r2SCAN run on AgRh3Sb4Sr2 (P-4m2), antimony-121 Mössbauer spectra finished: mean isomer shift against InSb = 1.34 mm/s
r2SCAN run on La3Pt4Sb4 (Immm), antimony-121 Mössbauer spectra finished: mean isomer shift against InSb = 1.82 mm/s